Simulation summary

GaIn2SbTe6 in No. 6 by rVV10 (remark: without LO-TO splitting) => highest phonon wavenumber at q = 0 (without LO–TO splitting) 154 cm^-1
Ge5Pb3C6 in No. 8 by PET-MAD-S 1.6 (machine-learned potential) (remark: without LO-TO splitting) => highest phonon wavenumber at q = 0 (without LO–TO splitting) 1659 cm^-1